| Crystal | Space group | Theory | Result |
|---|---|---|---|
| Ni2RhB | Cmcm | DFT-r2SCAN | Ni local moment 0.21 μ_B; Rh local moment 0.18 μ_B |
| Mn2NbV3O12 | C2/m | r2SCAN+U | Nb local moment 0.03 μ_B |